{"formula": "TaSn2Se6", "sg": "C2/m", "xc": "HSE06+D3(BJ)", "theoretical bandgap [eV]": 0.00}
{"formula": "ErTlS2", "sg": "R-3m", "xc": "HISS", "remark": "doubtful", "theoretical bandgap [eV]": 2.10}